DFT results

Task: estimate the PBEsol result for the magnesium vanadium fluoride MgVF₆ (C2/m) (+1% biaxial strain parallel to (100)).
Answer: largest spin moment on one atom 0.891 μB, energy relative to the unstrained cell 0.682 meV/atom and mean in-plane stress, positive in tension 0.792 GPa

Task: estimate the HSE06 result for Sc2MnZrO6 (R3).
Answer: largest spin moment on one atom 4.568 μB

Task: estimate the TASK result for CaCoF5 (C2/m) (-3% biaxial strain in the (001) plane).
Answer: largest spin moment on one atom 3.272 μB

Task: estimate the HSE06 result for CoC₄N₂H₄Br₂ (Cmmm) (fixed CoC₄N₂H₄Cl₂ cell).
Answer: largest spin moment on one atom 0.901 μB

Task: estimate the LAK result for spinel Ni₂GeO₄.
Answer: largest spin moment on one atom 1.668 μB
Experimentally, Ni2GeO4 (Fd-3m) has an ordered moment of 2.2 μB (cubic, for Ni, 4.2 K).

Task: estimate the HSE06+SOC result for KNaMnH6 (P42/mmc).
Answer: largest spin moment on one atom 3.237 μB and largest orbital moment on one atom, in size 0.004 μB

Q: What does PBE+U give for the sodium lithium vanadium oxide NaLiV₃O₇ (Fmmm)?
A: The largest spin moment on one atom is 0.990 μB.

Q: What does HISS give for the potassium lithium manganese chloride KLiMnCl₆ (P312)?
A: The largest spin moment on one atom is 3.335 μB.

Task: estimate the HSE06 result for the vanadium selenide VSe (Cmcm) (+1.5% strain applied along the [010] axis).
Answer: largest spin moment on one atom 2.513 μB

Task: estimate the HSE06 result for the strontium iron oxide SrFe₂O₆ (P6₃/mcm) (fixed SrRu₂O₆ cell).
Answer: largest spin moment on one atom 3.211 μB

Task: estimate the PBEsol result for the yttrium chromium aluminum oxide YCr₂AlO₆ (R3) (ordered, space group R3, 62% unlike pairs) (remark: not the ground state).
Answer: largest spin moment on one atom 2.534 μB and energy relative to the R3 order with 100% unlike pairs 0.384 meV/atom

Q: What does HSE06+D3(BJ) give for the molybdenum vanadium sulfide Mo₃VS₈ (P6̄m2) (+1.5% (0001) biaxial strain, out-of-plane dimension fixed)?
A: The largest spin moment on one atom is 1.144 μB.

Task: estimate the LDA+U+SOC result for CmCl3 (P63/m) (+2.4% shear strain between [11-20] and [1-100]).
Answer: largest spin moment on one atom 6.421 μB and largest orbital moment on one atom, in size 0.110 μB

Q: What does PBEsol+SOC give for the U-Ni-Ga compound UNiGa₅ (P4/mmm) (remark: not the ground state; doubtful)?
A: The largest spin moment on one atom is 0.594 μB.

Q: What does r2SCAN+rVV10 give for the Mg-Pt-Ir compound Mg₂Pt₉Ir (P4/mmm) (remark: doubtful)?
A: The largest spin moment on one atom is 0.896 μB.

Task: estimate the r2SCAN result for CsMnFeCl6 (P-31c) (remark: not the ground state).
Answer: largest spin moment on one atom 4.567 μB and energy relative to the P312 order -0.052 meV/atom

Task: estimate the r2SCAN result for Co3Sn2 (P4/mmm).
Answer: largest spin moment on one atom 2.117 μB

Task: estimate the r2SCAN+rVV10 result for the rubidium iron selenide Rb₂FeSe₂ (Ibam).
Answer: largest spin moment on one atom 3.440 μB

Task: estimate the rVV10+SOC result for NpO₂F₂ (R3̄m) (+2% strain applied along the [112̄0] axis).
Answer: largest spin moment on one atom 0.847 μB and largest orbital moment on one atom, in size 0.588 μB

Q: What does r2SCAN give for the zinc manganese tin oxide ZnMn₂SnO₆ (R3) (ferromagnetic (0001) planes stacked antiferromagnetically)?
A: The largest spin moment on one atom is 4.186 μB and the energy relative to the ferromagnetic start is 22.70 meV per Mn atom.

Q: What does PBEsol+SOC give for RuNi2Ga (P4/mmm) (on the lattice of FeNi2Ga) (remark: doubtful)?
A: The largest spin moment on one atom is 0.166 μB.

Task: estimate the HSE03 result for the chromium gold selenide Cr₂AuSe₄ (Fd3̄m).
Answer: largest spin moment on one atom 3.170 μB

Q: What does ωB97X give for BaPrAlO4 (I4mm)?
A: The largest spin moment on one atom is 1.886 μB.

Q: What does rVV10 give for CoC₄N₂H₄Cl₂ (Cmmm)?
A: The largest spin moment on one atom is 0.881 μB.